{"compound": "TlRuV2O8", "space_group": "C2/m", "method": "r2SCAN", "sizes of spin moments (with spin-orbit coupling, Ru) [μB]": 1.46}
{"compound": "Ti4Zn3Al", "space_group": "Pmmm", "method": "r2SCAN", "remark": "metallic, and in good metals electrons carry most of the heat", "bulk over shear modulus": 1.70, "longitudinal sound speed [km/s]": 6.09, "transverse sound speed [km/s]": 3.50, "mean sound speed [km/s]": 3.89, "Debye temperature [K]": 463, "minimum lattice thermal conductivity [W/(m K)]": 1.2}
{"compound": "Cd5V3O(PO4)6", "space_group": "C2/c", "method": "r2SCAN+U", "nearest neighbours (P–O) [Å]": 1.52, "nearest neighbours (V–O) [Å]": 1.60, "nearest neighbours (Cd–O) [Å]": 2.23}
{"compound": "Sc3Zr3IrTe2", "space_group": "P-62m", "method": "r2SCAN", "resistivity times mean free path along worst axis [×10⁻¹⁶ Ω m²]": 50.1}
{"compound": "La2Mg3Ni2Ga", "space_group": "Cm", "method": "r2SCAN", "electrons per atom (filled shells, Ga 4s)": 1.3, "band centre from the Fermi level (filled shells, Ga 4s) [eV]": -6.43, "electrons per atom (filled shells, Ga 4p)": 2.7, "band centre from the Fermi level (filled shells, Ga 4p) [eV]": -2.25}
{"compound": "CaY2Se4", "space_group": "Pnma", "method": "r2SCAN+rVV10", "calculated least direct gap [eV]": 1.51}
{"compound": "K2HgGeSe4", "space_group": "I-42m", "method": "r2SCAN+rVV10", "distance to the next valence band [eV]": 0.00}
{"compound": "PbReO4Cl", "space_group": "C2/m", "method": "HSE06", "calculated band gap [eV]": 4.03}